crystal  space group  method  ΔEf [eV atom⁻¹]
Mg4CuSi  #97  PET-OMat-S (machine-learned potential)  -0.1